Crystal & Method & Remark & Segregation energy referenced to the solute's lowest-energy site in bulk Rh (negative values favor segregation) [eV] \\
\hline
Bi migration along the Σ5 (310)[001] symmetric tilt grain boundary in fcc Rh & DFT (r2SCAN) & this method missed its lab check & -1.15 \\